1. Pca2_1 ZrO2 (111) slab in vacuum (5 cation layers), polar axis c, at -3% biaxial strain, with 1 × (OH⁻ added on the positive face and H⁺ added on the negative face) per 43 Å² cell: r2SCAN+rVV10 (remark: not checked against measurements) cation layer 1–2 spacing (numbering from the +P face) 3.044 Å, cation layer 2–3 spacing (numbering from the +P face) 3.031 Å, cation layer 3–4 spacing (numbering from the +P face) 3.049 Å, cation layer 4–5 spacing (numbering from the +P face) 3.040 Å
2. unsupported (-101) nanosheet comprising 8 cationic layers of m-HfO2 (P21/c), with 3 × (O added as a peroxide) on each face per 35 Å² cell: r2SCAN+rVV10 (remark: not checked against measurements) cation layer 1–2 spacing (surface layer = 1, avg. of both sides) 2.046 Å, cation layer 2–3 spacing (surface layer = 1, avg. of both sides) 1.988 Å, cation layer 3–4 spacing (surface layer = 1, avg. of both sides) 1.972 Å, cation layer 4–5 spacing (surface layer = 1, avg. of both sides) 1.976 Å